Calculated properties

With DFT-HSE06, we obtain for the vacancy-Ge pair (V_O–Ge_Si) in low quartz (silicon dioxide) (charge -1, spin 1/2, about C1 symmetry, nucleus: Si with 4 O at 1.57 to 1.63 Å, 3.27 Å from the atom with the most spin) (remark: a lower, rearranged state exists; the isotropic part lacks core polarization) a ²⁹Si Fermi contact term of -32.8 MHz and a silicon-29 dipolar hyperfine coupling constant (A∥ − A_iso)/2 of -2.50 MHz.

With DFT-HSE06, we obtain for the H-O pair (H_i–O_C) in 4H-silicon carbide (4H polytype, charge 0, spin 1/2, on the quasi-cubic site of C, about C1 symmetry, nucleus: Si with 4 C at 1.88 to 1.89 Å, 2.96 Å from the atom with the most spin) (remark: this charge is never the stable one; rough, as it's sensitive to the k-mesh; the isotropic part lacks core polarization) a ²⁹Si Fermi contact term of -19.8 MHz and a silicon-29 dipolar hyperfine coupling constant (A∥ − A_iso)/2 of -2.07 MHz.

Calculations on Mn on Si's site in diamond cubic Si [Fd-3m] (charge -2, spin 5/2, about Td symmetry, nucleus: Si with 4 Si at 2.34 to 2.36 Å, 5.96 Å from the atom with the most spin, mean of 12 alike) with DD-PBE0 on HSE06 geometries (remark: the isotropic part lacks core polarization) yield a ²⁹Si Fermi contact term of -3.59 MHz and a silicon-29 dipolar hyperfine coupling constant (A∥ − A_iso)/2 of -0.34 MHz.

With DD-PBE0 on HSE06 geometries, we obtain for Y on the Si site in β-silicon nitride (charge -2, spin 1/2, about Cs symmetry, nucleus: Si with 4 N at 1.72 to 1.73 Å, 7.39 Å from the atom with the most spin) (remark: this charge is never the stable one; the isotropic part lacks core polarization) a ²⁹Si Fermi contact term of -10.0 MHz and a silicon-29 dipolar hyperfine coupling constant (A∥ − A_iso)/2 of -0.55 MHz.

With DD-PBE0 on HSE06 geometries, we obtain for Fe on the Si site in sinoite (disilicon dinitride oxide) (charge -1, spin 5/2, about C1 symmetry, nucleus: Si with 1 O at 1.63 Å and 3 N at 1.67 to 1.74 Å, 2.99 Å from the atom with the most spin) (remark: the isotropic part lacks core polarization) a ²⁹Si Fermi contact term of -2.41 MHz and a silicon-29 dipolar hyperfine coupling constant (A∥ − A_iso)/2 of -0.53 MHz.